LaPd2GeSb (space group P4/nmm, No. 129) | r²SCAN+rVV10 | shear modulus: 28 GPa | Young's modulus: 79 GPa